{"compound": "InGa5Se3Te2S", "system": "isolated sheet", "method": "DFT (PBEsol)", "remark": "doubtful: the cell and its end members may not have kept one structure", "enthalpy of mixing from the two-dimensional end members In6Se3Te2S and Ga6Se3Te2S of the same structure type [meV atom⁻¹]": 13.42}